Simulation summary

[r²SCAN] InGaZnO₄ (space group R3m) doped with 1.4×10²¹ cm⁻³ F on 2.78% of the O sites, crystal with Ga and Zn in separate layers, periodic array of neutral dopants, site beside 1 Ga and 3 Zn, at the undoped r2SCAN lattice, site symmetry m, no spin-orbit coupling (remark: not checked against measurements; another form is close in energy, and other methods may prefer it): rms electron–impurity matrix element times supercell volume at momentum transfer 0.73 Å⁻¹, 1.51 eV from the band edge = 12 eV Å³
[TASK on r2SCAN geometries] antimony-doped germanium (Fd-3m) with a substitutional dopant concentration of 8.1×10²⁰ cm⁻³ (1.85 at.%), periodic dopants in the neutral charge state, undoped r2SCAN lattice vectors, spin-orbit effects omitted, bottom of the conduction band taken at L (remark: not checked against measurements): rms electron–impurity matrix element times supercell volume at momentum transfer 0.64 Å⁻¹, 0.25 eV from the band edge = 18 eV Å³
[r²SCAN] Sb-substituted Si₃Ge (P-4m2, 2.08% of Si atoms replaced, dopant density 7.5×10²⁰ cm⁻³), ordered alloy, periodic array of neutral dopants, site beside 2 Si and 2 Ge, at the undoped r2SCAN lattice, site symmetry mm2, no spin-orbit coupling (remark: not checked against measurements; another form is close in energy, and other methods may prefer it): rms electron–impurity matrix element times supercell volume at momentum transfer 0.57 Å⁻¹, 0.21 eV from the band edge = 7 eV Å³